An oxygen–aluminum divacancy in theta-alumina (charge +2, spin 3/2, on the Al site with 4 O at a mean 1.77 Å and the O site with 3 Al at a mean 1.83 Å, about Cs symmetry, nucleus: Al with 6 O at 1.85 to 1.93 Å, part of the defect, 3.52 Å from the atom with the most spin) was studied in PBEsol on HSE06 geometries (remark: the ground state is unsure; the isotropic part lacks core polarization), where its ²⁷Al isotropic hyperfine coupling constant equals -13.8 MHz and its ²⁷Al anisotropic hyperfine constant b (A∥ = a + 2b) equals 0.21 MHz.
Within r2SCAN on HSE06 geometries, a Si-on-N substitution in wurtzite aluminum nitride (charge +2, spin 3/2, about C3v symmetry, nucleus: Al with 4 N at 1.86 to 2.11 Å, 1 Si at 2.42 Å and 3 Al at 2.61 Å, 2.42 Å from the atom with the most spin) (remark: the isotropic part lacks core polarization) is found to have a ²⁷Al isotropic hyperfine coupling constant of -12.8 MHz and a ²⁷Al anisotropic hyperfine constant b (A∥ = a + 2b) of 2.85 MHz.